{"formula": "monoclinic Al2In3PSb4", "sg": "#5", "case": "(001) biaxial strain, ε = -1.5%", "xc": "WC", "mean electron effective mass [m_e]": 0.05}
{"formula": "rhombohedral Sn2NbS6", "sg": "#148", "xc": "MS-B86bl", "remark": "doubtful: it includes the strain energy of another functional's geometry", "formation energy [eV/atom]": -0.45}
{"formula": "rhombohedral InLa3Ba3O9", "sg": "#146", "xc": "SevenNet-l3i5 (machine-learned potential)", "formation energy [eV/atom]": -2.76}
{"formula": "Zr3Rh2Pt", "sg": "P4/mmm", "xc": "MS-PBEl", "remark": "doubtful", "density of states within about 0.2 eV of the Fermi level [states/eV per atom]": 1.001}
{"formula": "trigonal Cu2Pt2Co", "sg": "#164", "case": "at the lattice parameters of CoNi2Cu2", "xc": "r²SCAN", "net magnetic moment [μB/atom]": 0.41}
{"formula": "trigonal AlFeNaH6", "sg": "#149", "case": "(0001) biaxial strain, ε = -1.5%", "xc": "r²SCAN", "volume [Å³/atom]": 8.7}
{"formula": "orthorhombic ordered K0.2Na0.8I", "sg": "#71", "xc": "HSE06", "lattice constant a [Å]": 4.653, "lattice constant b [Å]": 6.692, "lattice constant c [Å]": 23.44, "density [g/cm³]": 3.483, "mean distance to the nearest neighbour [Å]": 3.248}
{"formula": "cubic Kr", "sg": "#225", "xc": "rVV10", "volume [Å³/atom]": 42.3}
{"formula": "ScRhGaAl4", "sg": "P4/mmm", "xc": "HSE06", "theoretical band gap [eV]": 0.00}
{"formula": "TlSbP2S6", "sg": "P21", "xc": "PET-MAD-S 1.6 (machine-learned potential)", "formation energy [eV/atom]": -0.42}
{"formula": "cubic TiScSrBaO6", "sg": "#216", "xc": "r²SCAN", "formation energy [eV/atom]": -3.25}
{"formula": "In2AlN3", "sg": "P3m1", "case": "+1.5% uniaxial strain along [0001]", "xc": "LDA", "hole mass (harmonic mean over directions) [m_e]": 0.222}
{"formula": "tetragonal AlCoFe2C", "sg": "#123", "case": "at a pressure of 3 GPa", "xc": "r²SCAN", "remark": "doubtful", "orbital moment of the most magnetic element [μB]": 0.033}
{"formula": "rhombohedral Zn2Pb3S5", "sg": "#160", "xc": "LDA", "remark": "doubtful: it includes the strain energy of another functional's geometry", "formation energy [eV/atom]": -0.63}
{"formula": "V3Co", "sg": "P63/mmc", "xc": "RPA@r2SCAN", "formation energy [eV/atom]": 0.10}
{"formula": "Ni3Sn", "sg": "P63/mmc", "xc": "AM05", "density of states within about 0.2 eV of the Fermi level [states/eV per atom]": 0.619}
{"formula": "SnPt3S8", "sg": "C2/m", "xc": "LDA", "theoretical smallest direct gap [eV]": 0.913}
{"formula": "ilmenite-type ZnTiO3", "sg": "R-3", "case": "-0.5% uniaxial strain along [0001]", "xc": "DD-RSH-CAM", "theoretical smallest direct gap [eV]": 6.017, "expt.": "unstrained ZnTiO3 (R-3): band gap 3.1 eV"}
{"formula": "rhombohedral Ga2Ca3O6", "sg": "#167", "xc": "HSE06", "volume [Å³/atom]": 13.9}
{"formula": "tetragonal NbZrSi2Sb2", "sg": "#99", "xc": "WC", "density of states within about 0.2 eV of the Fermi level [states/eV per atom]": 0.279}
{"formula": "monoclinic NaHSe", "sg": "#9", "xc": "r²SCAN", "remark": "doubtful: it relaxed to a cell whose proportions differ from the given one's by over 8%", "volume [Å³/atom]": 24.8}
{"formula": "rhombohedral Ni2Co2RuSi10", "sg": "#160", "case": "at a pressure of 3 GPa", "xc": "optB88-vdW", "density of states within about 0.4 eV of the Fermi level [states/eV per atom]": 0.271}
{"formula": "cubic PtTiSr2O6", "sg": "#225", "xc": "HSE06", "theoretical smallest direct gap [eV]": 2.675, "median energy of the optical transitions [eV]": 7.201}
{"formula": "HfV2Se6", "sg": "C2/m", "case": "on the lattice of HfPt2Se6", "xc": "optPBE-vdW", "net magnetic moment [μB/atom]": 0.25}
{"formula": "Cs2AgCoCl6", "sg": "P-3m1", "xc": "LDA", "lowest optical phonon at the zone centre (negative if imaginary) [cm⁻¹]": 44.10}
{"formula": "In2Sn7", "sg": "P-31m", "xc": "SevenNet-0 (machine-learned potential)", "formation energy [eV/atom]": 0.01}
{"formula": "trigonal W2Ge", "sg": "#162", "xc": "PET-OMAD-S (machine-learned potential)", "remark": "doubtful: it relaxed to a cell whose proportions differ from the given one's by over 8%", "volume [Å³/atom]": 18.2}
{"formula": "rhombohedral Cu3Fe3C2", "sg": "#155", "xc": "r²SCAN", "theoretical band gap [eV]": 0.00}
{"formula": "monoclinic Mo3S2Se4", "sg": "#8", "case": "(001) biaxial strain, ε∥ = +2.25%, ε⊥ = 0", "xc": "GFN1-xTB (tight binding)", "theoretical band gap [eV]": 1.20}
{"formula": "cubic PbF4", "sg": "#217", "xc": "M06-2X", "theoretical smallest direct gap [eV]": 6.519}
{"formula": "Sr2FeWO6", "sg": "Fm-3m", "case": "spins alternating (111) planes", "xc": "GGA-PBEsol", "density [g/cm³]": 7.379, "mean distance to the nearest neighbour [Å]": 2.088}
{"formula": "trigonal CuLiNaF6", "sg": "#163", "xc": "OFR2", "spin polarisation near the Fermi level [%]": 95.15, "largest spin moment on one atom [μB]": 0.502}